Simulation summary

crystal & case & theory & remark & result \\
\hline
fourth transition state in the aqueous cleavage of the Si-N bond of Si(NHSiH3)(NH2)2-NH2 (a cluster model of silicon nitride) by HF with H3PO4 & 3 further explicit waters, etchant at 1 mol/L, its parts already together, associative path; at this point: Si-O breaks and H transfer & ωB97M-V/SMD//B3LYP-D4 & - & Wiberg bond order between the central Si and the leaving N 0.50; central Si atomic charge (IAO) 1.75 e; net atomic charge of the leaving N from IAO population analysis -0.75 e \\
heterobilayer with HfS$_2$ on top of polar CuInP$_2$Se$_6$ & √3×√3 on 1×1, 30° twist, polar layer lattice-matched by strain, its polarization P directed toward HfS$_2$, contact at its Cu-side surface & r2SCAN+rVV10 & not checked against measurements & valence band offset (VBO) of HfS$_2$ measured upward from the polar layer's valence band edge -1.195 eV; E$_{VBM}$(HfS$_2$) − E$_{vac}$(below the polar layer) -7.011 eV; conduction band offset ΔE$_c$ (HfS$_2$ minus polar layer) -1.122 eV; HfS$_2$ CB edge vs. vacuum below the polar layer -5.390 eV \\